{"compound": "Fe₈Co", "space_group": "I4/mmm", "method": "r²SCAN", "net spin moment [Bohr magnetons per atom]": 2.56}